Simulation summary

## LaMgAu2Zn [I-4m2, no. 119]
DFT (r2SCAN) results
electric field gradient Vzz at Au: -16.6 ×10²¹ V/m²
electric field gradient asymmetry η at the gold nucleus: 0.48
absolute value of the nuclear quadrupole coupling constant of gold: 220 MHz
frequency of the uppermost Au NQR line: 114 MHz